Simulation summary

ZnO, vacancy-H pair (V_Zn–H_i), most stable configuration of each charge state
functional: HSEsol
remark: not checked against measurements
ΔV_rel (q = -1, EF = EV): -1.1 Å^3
relaxation volume of the defect with charge -1, electron chemical potential at the CBM: -3.4 Å^3
dE_f/dε_∥ ((001) biaxial strain, tension positive, charge state -1, EF = E_VBM): 23 meV/%
strain derivative of the defect formation energy for uniaxial stress along [100] (tensile strain positive), charge state -1, EF at the VBM, minimum over defect orientations: -1 meV/%
maximum strain derivative of the defect formation energy over orientations, uniaxial tension along [100], charge state -1, Fermi level at the VBM: 10 meV/%

AlN, substitutional C impurity at the N site (C_N), most stable configuration of each charge state
functional: HSE
remark: not checked against measurements
ΔV_rel (q = -1, EF = EV): 4.4 Å^3
relaxation volume of the defect with charge -1, electron chemical potential at the CBM: -2.6 Å^3
dE_f/dε_∥ ((001) biaxial strain, tension positive, charge state -1, EF = E_VBM): -200 meV/%
strain derivative of the defect formation energy under uniaxial tension along [100], charge state -1, Fermi level at the VBM: -71 meV/%

beta-Si3N4, interstitial Hf atom (Hf_i), minimum-energy geometry along the jump path
functional: GGA-PBEsol
remark: not checked against measurements
ΔV_rel (q = +2, EF = EV): 4.6 Å^3
relaxation volume of the defect with charge +2, electron chemical potential at the CBM: 8.8 Å^3

diamond cubic Si (space group Fd-3m), N on Si's site next to Sn on Si's site, in its lowest form at each charge
functional: HSE
ΔV_rel (q = +1, EF = EV): -13.8 Å^3
relaxation volume of the defect with charge +1, electron chemical potential at the CBM: -16.6 Å^3
dE_f/dε_∥ ((001) biaxial strain, tension positive, charge state +1, EF = E_VBM): 106 meV/%
strain derivative of the defect formation energy for uniaxial stress along [110] (tensile strain positive), charge state +1, EF at the VBM, minimum over defect orientations: 40 meV/%
maximum strain derivative of the defect formation energy over orientations, uniaxial tension along [110], charge state +1, Fermi level at the VBM: 59 meV/%